At the r2SCAN level, CuGeP14 (space group P-1) shows a magnetic moment per atom of 0.00 μ_B/atom.